Calculated properties

Task: estimate the r2SCAN result for MnFeGe (manganese iron germanide) (space group Pnma).
Answer: largest local moment 3.37 μB, saturation magnetisation μ_0M_s 1.58 T, absolute value of the spin polarization at EF 8 % and energetic preference for ferromagnetism over the lowest-lying alternative ordering 100 meV per magnetic atom

Task: estimate the r2SCAN result for Si2SeS3 (space group I4_1/acd).
Answer: cell volume per atom 25.0 A^3/atom

Q: What does r2SCAN+rVV10 give for a (0001) slab of Bi5Se8 (bismuth selenide) (space group R-3m)?
A: The electron work function is 5.78 eV.

Task: estimate the r2SCAN result for Ti3NbC4 (titanium niobium carbide) (space group Cmmm).
Answer: ΔEf -0.91 eV per atom